Calculated properties

CH2OH on Ru(0001) at an initial Cp coverage of 1.3 nm⁻² (1.59 nm² cell) was studied in rev-vdW-DF2, where its net adsorbate charge (Bader partitioning of the electron density) equals -0.31 e, its ΔΦ_ads equals -0.18 eV and its highest harmonic vibrational frequency of the adsorbate equals 3452 cm^-1.